r²SCAN gives MgPdPtCu (No. 216) a reflectance (450 nm) of 53 %, a reflectance (550 nm) of 59 %, a reflectance (633 nm) of 63 % and a reflectance (650 nm) of 64 %.
r²SCAN gives CrCoGe (P63/mmc) a reflectance (450 nm) of 44 %, a reflectance (550 nm) of 46 %, a reflectance (633 nm) of 47 % and a reflectance (650 nm) of 48 %.
r²SCAN gives Ca2Cu5Zn12 (No. 166) a reflectance (450 nm) of 60 %, a reflectance (550 nm) of 73 %, a reflectance (633 nm) of 80 % and a reflectance (650 nm) of 80 %.
r²SCAN+rVV10 predicts that Y4SiSbSe2 (No. 10) has a reflectance (450 nm) of 33 %, a reflectance (550 nm) of 34 %, a reflectance (633 nm) of 36 % and a reflectance (650 nm) of 36 %.